- HCl adsorbed on Ge(100)-(2×1), with one OH and one H on each dimer, and every OH on the same side of the row, coverage 0.78 per nm², intact: r2SCAN+rVV10 (remark: at best metastable, as a reacted form is lower in r2SCAN+rVV10) net Bader charge on the adsorbate -0.07 e, vacuum level shift on adsorption 0.09 eV